Simulation summary

Q: What does transition-state theory on rev-vdW-DF2//r2SCAN+rVV10 give for the reaction O-Ni(iPr-amd)* + H2S → O-Ni(SH)* + HiPr-amd (co-reactant's ligand exchange; following O-H* + Ni(iPr-amd)2 → O-Ni(iPr-amd)* + HiPr-amd; the grafted Ni is bonded to one O and one OH of the surface; iPr-amd = N,N'-diisopropylacetamidinato) on hydroxylated α-cristobalite SiO₂(101) with 4.9 single silanols per nm² (1.63 nm² cell) (remark: r2SCAN+rVV10 missed its lab check on barriers; a lower path may exist; a spin crossing wasn't calculated; the products lie above the transition state; the reference surface isn't in its lowest form; the reference surface relaxed to a lower form)?
A: The log k (base 10, s⁻¹) referenced to the adsorbed state, T = 300 °C is 5.2 and the log k (base 10, s⁻¹) referenced to the adsorbed state, T = 400 °C is 6.3.

Task: estimate the transition-state theory on r2SCAN+rVV10 result for the reaction Ge-H* + ZrCp(NMe2)3 → Ge-NMe2* + ZrH(C5H5)(NMe2)2 (ligand's swap with surface hydrogen) on Ge(100)-(2×1), with one H on each dimer atom (1.28 nm² cell) (remark: not checked against measurements; a lower path may exist; the products lie above the transition state).
Answer: log k (base 10, s⁻¹) referenced to the adsorbed state, T = 100 °C -1.0, log k (base 10, s⁻¹) referenced to the adsorbed state, T = 200 °C 1.7, log k (base 10, s⁻¹) referenced to the adsorbed state, T = 300 °C 3.4 and log k (base 10, s⁻¹) referenced to the adsorbed state, T = 400 °C 4.7

Task: estimate the transition-state theory on rev-vdW-DF2//r2SCAN+rVV10 result for the reaction N-H* + GeH4 → N-GeH3* + H2 (first ligand exchange) on β-Si3N4(0001) with 6.0 NH2 and 6.0 NH per nm² (1.50 nm² cell) (remark: r2SCAN+rVV10 missed its lab check on barriers).
Answer: decadic logarithm of the unimolecular rate constant (s⁻¹) for reaction of the adsorbed complex at 300 °C -3.9

Q: What does transition-state theory on r2SCAN+rVV10 give for the reaction Sb(CH3)3(g) → Sb(CH3)2* + CH3* (dissociative adsorption; Sb(CH3)2 goes to the Si rest atom and CH3 to the Si adatom) at an adatom and the nearest rest atom (bare Si and bare Si) on clean Si(111)-2×2 with adatoms (1.54 nm² cell) (remark: this method missed its lab check on barriers; a spin crossing wasn't calculated; the path was followed in a higher electronic state; the surface has already gained unpaired spins)?
A: The log k (base 10, s⁻¹) referenced to the adsorbed state, T = 400 °C is 5.4, the log k (base 10, s⁻¹) referenced to the adsorbed state, T = 600 °C is 7.2, the log k (base 10, s⁻¹) referenced to the adsorbed state, T = 800 °C is 8.3 and the log k (base 10, s⁻¹) referenced to the adsorbed state, T = 1000 °C is 9.0.

Q: What does transition-state theory on RPBE//r2SCAN+rVV10 give for the reaction O-Zr(NMe2)3* + H2O → O-Zr(NMe2)2(OH)* + HNMe2 (co-reactant's ligand exchange; following O-H* + Zr(NMe2)4 → O-Zr(NMe2)3* + HNMe2; the grafted Zr is bonded to one O and two OH of the surface) on hydroxylated α-Al₂O₃(0001) with 15.3 bridging OH per nm² (1.37 nm² cell) (remark: r2SCAN+rVV10 missed its lab check on barriers; a lower path may exist)?
A: The base-10 logarithm of the rate constant (in s⁻¹) for surmounting the barrier from an intermediate at 100 °C is 3.8, the base-10 logarithm of the rate constant (in s⁻¹) for surmounting the barrier from an intermediate at 200 °C is 5.4, the base-10 logarithm of the rate constant (in s⁻¹) for surmounting the barrier from an intermediate at 300 °C is 6.5 and the base-10 logarithm of the rate constant (in s⁻¹) for surmounting the barrier from an intermediate at 400 °C is 7.3.